Crystal	Space group	System	Method	Result
Ag6 Cu6 Sb1 Sn3	Pmm2, orthorhombic	under biaxial strain of -4.5% in the (001) plane	PBEsol	a-axis length 4.309 Å; lattice constant b 5.522 Å; lattice parameter c 10.75 Å; density ρ 9.779 g/cm3; average nearest-neighbor distance 2.687 Å; shortest center-to-vertex distance in the Ag coordination polyhedron 2.668 Å
Hf1 Li8 O6	R-3, rhombohedral	under biaxial strain of +1.2% in the (0001) plane	PBEsol	a-axis length 5.506 Å; lattice parameter c 15.22 Å; density ρ 4.112 g/cm3; average nearest-neighbor distance 1.942 Å; shortest center-to-vertex distance in the Li coordination polyhedron 1.897 Å; maximum first-shell bond length around lithium 2.621 Å